Computed values

LDA run on AgCuIn₂Te₄ (I4̄2m), Zn substituting for Ag, sublattice concentration 1/4 (remark: doubtful: it includes the strain energy of another functional's geometry) finished: energy of substitution = 0.0 eV
r2SCAN+rVV10 run on NaMnSi₂O₆ (C2/c), Sn substituting for Mn, sublattice concentration 1/4 (remark: doubtful: it includes the strain energy of another functional's geometry) finished: energy of substitution = 0.9 eV
LDA run on Pt₄S₄Se₃Te (P3m1), Ga substituting for Pt (next to 6 Se), sublattice concentration 1/12 (remark: doubtful: it includes the strain energy of another functional's geometry) finished: energy of substitution = -0.7 eV
PET-OMAD-S (machine-learned potential) run on Ga₈P₇As (P3m1), Al substituting for Ga (site 6 of 8), sublattice concentration 1/24 finished: energy of substitution = -0.3 eV
PBEsol run on MgTi₃C (Pm3̄m), Cu substituting for Mg, sublattice concentration 1/7 finished: energy of substitution = -0.1 eV
PET-MAD-S 1.6 (machine-learned potential) run on Cu2HgSnS3Se (Cm), Cl substituting for Se, 1 in 4 finished: energy of substitution = 0.0 eV
rVV10 run on TaSe2 (P-6m2), Ge substituting for Se (site 1 of 4), 1 in 24 finished: energy of substitution = 2.4 eV
HSE06 run on cubic Laves phase NbCo₂, Cd substituting for Nb, sublattice concentration 1/8 (remark: doubtful: it includes the strain energy of another functional's geometry) finished: energy of substitution = -11.5 eV
PBEsol run on Ge₄C (P1̄), As substituting for Ge (site 4 of 4), sublattice concentration 1/24 finished: energy of substitution = 0.2 eV
PBEsol run on HfZrZn4 (F-43m), Y substituting for Hf, 1 in 4 finished: energy of substitution = -0.1 eV
HSE06 run on stannite Cu2HgSiTe4 (I-42m), Zn substituting for Hg, 1 in 5 finished: energy of substitution = -0.6 eV
OFR2 run on Pt₂Al₃ (P3̄m1), Zr substituting for Pt, sublattice concentration 1/18 (remark: doubtful: it includes the strain energy of another functional's geometry) finished: energy of substitution = 4.5 eV
PBEsol run on cubic stannous telluride, Bi substituting for Te, sublattice concentration 1/16 (remark: doubtful) finished: energy of substitution = 0.9 eV
PBEsol+D3 run on N5S5Cl (C2/c), I substituting for Cl, 1 in 4 (remark: doubtful: it includes the strain energy of another functional's geometry) finished: energy of substitution = 0.6 eV
PBEsol run on MnAu₄Ag (P4/mmm), Mo substituting for Mn, sublattice concentration 1/4 (remark: not the ground state; doubtful) finished: energy of substitution = 1.3 eV
optB86b-vdW run on BaSi₄O₉ (P6̄c2), Br substituting for O (2-fold site), sublattice concentration 1/18 (remark: doubtful: it includes the strain energy of another functional's geometry) finished: energy of substitution = 7.0 eV
r2SCAN run on Nb₄Pt₅Sn₅ (P1), Zn substituting for Pt (7-fold site), sublattice concentration 1/10 finished: energy of substitution = 3.3 eV
LDA run on CdHg₂S₂Se (C2), Cl substituting for Se, sublattice concentration 1/4 (remark: doubtful: it includes the strain energy of another functional's geometry) finished: energy of substitution = -0.7 eV
r2SCAN+SOC run on Hf₄GaGeC₂ (P6̄m2), F substituting for C, sublattice concentration 1/8 (remark: doubtful: it includes the strain energy of another functional's geometry) finished: energy of substitution = 0.0 eV
PET-OMAD-S (machine-learned potential) run on KPbF₂Br (C2/c), Ba substituting for K, sublattice concentration 1/6 finished: energy of substitution = -1.7 eV
PBEsol run on ZrRhNiIn (F4̄3m), Ga substituting for In, sublattice concentration 1/8 finished: energy of substitution = -0.4 eV
LDA run on Ti7As2S2 (Imm2), Se substituting for S, 1 in 6 (remark: doubtful: it includes the strain energy of another functional's geometry) finished: energy of substitution = 1.2 eV
HSE06 run on CaCo₂BP (I4mm), Pd substituting for Co, sublattice concentration 1/10 finished: energy of substitution = 0.1 eV
HSE06 run on Zr2TiGa2 (C2/m), Mo substituting for Ti, 1 in 7 finished: energy of substitution = 0.6 eV